Calculated properties

According to r2SCAN-D4//PBE0-D3(BJ), the gas-phase reaction BiI2 → BiI + I (remark: not checked against measurements; spin-orbit coupling is treated only roughly) has a bond dissociation enthalpy at 298 K of 160.0 kJ/mol.
According to B2GP-PLYP-D3(BJ)//ωB97X-D3(BJ), the gas-phase dissociation CF3CH2 → CH2=CF2 + F (parent molecule: 2,2,2-trifluoroethyl radical) (remark: not checked against measurements) has a bond dissociation energy at 0 K of 2.61 eV.
At the ωB97M-V/C-PCM//B3LYP-D4 level, the aqueous cleavage of the Si-O bond of Si(OH)3-OH by HF2⁻ with NH4⁺ (explicit solvation by 3 extra waters, 1 molar etchant in preassociated form, associative channel) (remark: this method missed its lab check; the change with temperature is unreliable) shows a log10 of the Eyring rate per bond in s⁻¹ (80 °C, 1 mol/L of preassociated etchant) of 4.0.
According to HSE06 on r2SCAN geometries, an O atom (bonded to 3 Ga; 3.31 Å from the defect) (the higher in coupling of 2 such) at an O vacancy holding one H (charge -1; as H on metal; the missing O was bonded to 3 Ga; nearest metals Ga at 1.7 Å, Ga at 1.9 Å, Ga at 2.3 Å, Ga at 3.4 Å and Ga at 3.6 Å) in Ga2O3 with an amorphous structure (remark: such values missed their lab check; a learned potential made the glass; metals trap two of the electrons, and in HSE06 such forms are almost never as stable as charge +1) has a quadrupole coupling C_Q of ¹⁷O of 6.45 MHz.
At the LAK on r2SCAN geometries level, an In atom (neighbours O at 2.14, 2.16, 2.18, 2.21, 2.22 and 2.44 Å; nearest metal In at 3.20 Å; 5.08 Å from the defect) at an O vacancy (charge +1; the missing O was bonded to 2 In and 2 Zn; nearest metals Zn at 1.7 Å, In at 2.3 Å, In at 2.8 Å, Zn at 3.1 Å and Ga at 3.1 Å) in amorphous In-Ga-Zn oxide (In:Ga:Zn = 1:1:2) (remark: not checked against measurements; a learned potential made the glass; it may ionize in a larger cell; the isotropic part lacks core polarization; this form is never the stable one in HSE06) shows an isotropic ¹¹⁵In hyperfine coupling of 91.0 MHz, a principal ¹¹⁵In hyperfine value (smallest in size) of 90.0 MHz, a principal ¹¹⁵In hyperfine value (middle in size) of 90.0 MHz and a principal ¹¹⁵In hyperfine value (largest in size) of 94.0 MHz.
At the HSE06+D3(BJ)//r2SCAN+rVV10 level, a 2-atom Mo cluster on chlorinated monoclinic HfO2(-111), with 2.3 terminal Cl and 6.9 bridging Cl per nm² (lowest-energy isomer located, incl. any surface reaction) (remark: the same calculation in r2SCAN+rVV10 missed its lab check; may include a change of the surface itself; it reacts with the surface, and a lower structure may well be missing; the program warned about an electronic state) shows a binding energy per atom against isolated adatoms (positive if bound) of 1.24 eV.
At the transition-state theory on r2SCAN+rVV10 level, methoxo(methyl)bis(methylcyclopentadienyl)hafnium adsorbed on a full inhibitor layer of trimethoxy(propyl)silane (bound by Si(nPr)(OMe)3 + H* → SiC5H13O2* + CH4O; 2.8 per nm²), less one molecule per cell, on amorphous SiO2 surface with an OH density of 4.1 nm⁻² (supercell area of 1.45 nm²) (remark: not checked against measurements; one patch of a glass that a learned potential made; the slab has a lower form; with estimated vibrations) shows a Arrhenius activation energy of molecular desorption (250 °C) of 0.76 eV, a log10 of the prefactor of molecular desorption in s⁻¹ (250 °C) of 18.8, a log10 of the rate constant of molecular desorption in s⁻¹ (150 °C) of 9.6, a log10 of the rate constant of molecular desorption in s⁻¹ (250 °C) of 11.4 and a log10 of the rate constant of molecular desorption in s⁻¹ (350 °C) of 12.6.
At the LAK on r2SCAN geometries level, an O atom (bonded to 2 In, 1 Ga and 1 Zn at 1.86 to 2.26 Å) in amorphous multicomponent oxide with In, Ga and Zn cations in a mole ratio of 1:2:1 (undefected host, quenched structure no. 1) (remark: such values missed their lab check; a learned potential made the glass) shows a quadrupole coupling C_Q of ¹⁷O of -1.64 MHz.